Simulation summary

| formula | case | method | remark | ΔΔE_TS (covered − clean, each vs. gas phase) [eV] |
|---|---|---|---|---|
| the reaction MoO2* → MoO* + O* on Mo(110) precovered with 10.7 O per nm² | 1.12 nm² cell | r2SCAN+rVV10//rev-vdW-DF2 | the same calculation in rev-vdW-DF2 missed its lab check on clean surfaces' barriers; the layer has a lower arrangement that the search missed; the barrier may be too high, as the path starts above the reactants' lowest state; the saddle has no imaginary mode on a rigid slab; the layer rearranges into a higher form than its reference, and a lower one may exist; the barrier may be too low, as DFT didn't follow the whole path; the clean surface's value is doubtful | 2.97 |
| reaction Ni(Cp)* → Ni(cyclo[CCHCHCHCH])* + H* on Al/Ni-terminated NiAl(110) precovered with 1.8 Ni(Cp) per nm² | 1.64 nm² cell | optB88-vdW//rev-vdW-DF2 | the same calculation in rev-vdW-DF2 missed its lab check on clean surfaces' barriers; the clean surface's cell may differ in width | 0.02 |
| splitting of surface-bound HF into fluorine and hydrogen adatoms on the (0001) face of ruthenium already carrying 3.9 CO per square nanometer | 1.02 nm² cell | r2SCAN+rVV10//rev-vdW-DF2 | the same calculation in rev-vdW-DF2 missed its lab check on clean surfaces' barriers; it binds differently on the clean surface | -0.04 |
| the reaction N2H4* → NH2NH* + H* on Rh(111) precovered with 1.3 acac per nm² | 1.57 nm² cell, acac: acetylacetonate | RPBE//rev-vdW-DF2 | the clean surface's cell may differ in width | -0.05 |